{"compound": "BaHSI", "space_group": "P63mc", "method": "HSE", "lattice constant a [Å]": 5.270, "lattice constant c [Å]": 11.42}
{"compound": "Mg3NbCo8", "space_group": "P3m1", "method": "r²SCAN", "lattice constant a [Å]": 4.806, "lattice constant c [Å]": 7.830}
{"compound": "AlB2-type VB2", "space_group": "P6/mmm", "method": "r²SCAN", "lattice constant a [Å]": 2.988, "lattice constant c [Å]": 3.016, "density [g/cm³]": 5.168, "mean distance to the nearest neighbour [Å]": 1.914, "mean distance from V to its 12 nearest neighbours [Å]": 2.291, "measured": "a = 3.006, c = 3.056 Å, density 5.1 g/cm³ (hexagonal, theoretical density)"}
{"compound": "LaRhPdSbAs", "system": "(100) film, about 9 Å thick (on the ordered crystal's own axes)", "method": "GGA-PBEsol", "lattice constant a [Å]": 4.469, "lattice constant b [Å]": 10.07, "mean distance to the nearest neighbour [Å]": 2.633, "height between the outermost atoms [Å]": 7.187}